First-principles data

Formula; Symmetry; System; Method; Remark; Result; expt.
Ru2P; Fm-3m; -; DFT (PBEsol); -; energy of formation -0.33 eV/atom; -
In2GaSe2S; -; two-dimensional (2D) nanosheet; DFT (PBEsol); -; calculated band gap 1.45 eV; -
MoPI; P63mc; two-dimensional (2D) nanosheet, number of layers: 3; r2SCAN meta-GGA; doubtful; work function 5.35 eV; -
BiCu; P63/mmc; neutral bismuth vacancy, 32-atom simulation cell; r2SCAN meta-GGA; -; "mean outward shift of the defect site's first shell of neighbours 0.053 Å; largest shift of a host atom 0.112 Å"; -
PdNiGeSi; Pmc21; (010) slab, film thickness 17.7 Å; SevenNet-0 (machine-learned potential); -; surface energy 1.39 J/m2; -
Sn2GeSiO8; C2; neutral interstitial germanium, 24-atom simulation cell; HSE06@PBE; -; "calculated widest gap near the Fermi level 2.610 eV; calculated gap between filled and empty levels 2.610 eV"; -
ordered Hf0.5Zr0.5O2; I-4m2; (100) slab, film thickness 4.0 Å; DFT (PBE); -; surface energy 0.80 J/m2; -
ordered Sb2Se1.5Te1.5; P2/m; two-dimensional (2D) nanosheet, 1L; DFT-LDA; -; electron affinity 4.79 eV; -
ordered GaP0.4As0.6; Imm2; (100) slab, film thickness 3.9 Å; MACE-MPA-0 (machine-learned potential); -; surface energy 0.57 J/m2; -
β-TaNO; P21/c; (001) slab, film thickness 7.7 Å; DFT (PBE); -; "mean distance to the nearest neighbour 1.944 Å; distance between the film's outermost nuclei 7.326 Å; shortest distance between two atoms 1.905 Å"; -
Bi4Te3SSe2; Pm; -; r²SCAN+D4; doubtful: it includes the strain energy of another functional's geometry; energy of mixing from Bi2Te2Se and Bi2S2Se in the P2/m structure 21.80 meV/atom; -
Zr3NbC4; R-3m; -; SevenNet-0 (machine-learned potential); -; volume 12.7 Å³/atom; -
CdCl2-type CoCl2; -; -; PBEsol0; -; net moment 1.00 μB/atom; -
TaIrSi2; Pmn21; (110) slab, film thickness 10.0 Å; DFT (PBEsol); -; density of states within about 0.2 eV of the Fermi level 0.472 states/eV per atom; -
ScVC2; R-3m; (10-10) slab, film thickness 5.3 Å; DFT (PBE); -; work function 3.56 eV; -
InGaS3; R3c; lead substituting for gallium, 1 of 8 replaced; AM05; doubtful: it includes the strain energy of another functional's geometry; substitution energy 1.31 eV; -
cubic BaZrO3; Pm-3m; -; DFT-LDA; -; lattice constant a 4.161 Å; a = 4.193 Å (cubic perovskite)
ScNbInC; P-6m2; neutral carbon vacancy, vs. pure elements, 32 atoms/cell; PET-OMat-S (machine-learned potential); -; defect formation energy 2.59 eV; -
CuZn; R-3m; (11-20) slab, film thickness 3.9 Å; DFT (PBEsol); -; density of states within about 0.2 eV of the Fermi level 0.423 states/eV per atom; -
B2NP; R3m; (11-20) slab, film thickness 7.2 Å; HSE06@PBE; -; calculated band gap 1.05 eV; -
ordered Si1.5Sn0.5C; Cmc21; -; MACE-MPA-0 (machine-learned potential); -; elastic Debye temperature 466.3 K; -
BaSrNb2O6; P4/mmm; -; DFT (PBEsol); -; density of states within about 0.4 eV of the Fermi level 0.246 states/eV per atom; -
Pt3CuAl4; R3; -; DFT (PBE); doubtful; density of states within about 0.4 eV of the Fermi level 0.220 states/eV per atom; -
ordered PtGe0.5Si0.5; P21/m; (010) slab, film thickness 5.5 Å; revPBE; -; density of states within about 0.2 eV of the Fermi level 0.447 states/eV per atom; -